Simulation summary

formula  case  theory  remark  electronic energy of the reactant complex relative to the isolated reactants [kJ mol⁻¹]  ΔE_elec of TS1 (B-F formation) vs. separated reactants [kJ mol⁻¹]  relative electronic energy of the adduct intermediate (separated reactants set to zero) [kJ mol⁻¹]  TS2 electronic energy (B-O bond breaks, vs. free reactants) [kJ mol⁻¹]  electronic energy ΔE of the product complex referenced to the free reactants [kJ mol⁻¹]
the aqueous cleavage of the B-O bond of B(OH)2-OSi(OH)3 (a cluster model of borosilicate glass) by F⁻  no further explicit waters, etchant at 1 mol/L, associative path  ωB97M-V/SMD//B3LYP-D4  this method missed its lab check; with so few waters the separated reactants lie too high, so the etchant seems too reactive  -86.4  -56.8  -100.4  -15.7  -53.8